Experiment gives PbBr2 (Pnma) a density of 6.667 g/cm³ and a cohesive energy of 166.3 kcal/mol.
Task: estimate the r²SCAN+rVV10 result for cotunnite-type lead dibromide.
Answer: density 6.73 g/cm³, signed distance to the hull of all other phases (positive above) -393 meV per atom and cohesive energy 3.08 eV/atom

Q: What does DFT (r2SCAN) give for BiLiPd2 (Fm-3m)?
A: The density is 10.38 g/cm³, the signed distance to the hull of all other phases (positive above) is -1 meV per atom, the cohesive energy is 3.44 eV/atom and the density of states at the Fermi level is 0.41 per eV per atom.

Q: What does r²SCAN+rVV10 give for UMoO6 (P-1)?
A: The density is 6.10 g/cm³ and the cohesive energy is 6.28 eV/atom.

Task: estimate the r²SCAN+rVV10 result for calcite-type gallium borate (R-3c).
Answer: density 5.02 g/cm³, signed distance to the hull of all other phases (positive above) -39 meV per atom and cohesive energy 5.98 eV/atom